DFT results

Task: estimate the BEEF-vdW result for Hf₃Mo₂C₂N₃ (R3m) (at a pressure of 5 GPa).
Answer: D(E) averaged from about 0.2 eV below to about 0.2 eV above EF 0.389 states/eV per atom

Task: estimate the WC result for RhGa₂Al₆ (P6̄2m).
Answer: D(E) averaged from about 0.2 eV below to about 0.2 eV above EF 0.279 states/eV per atom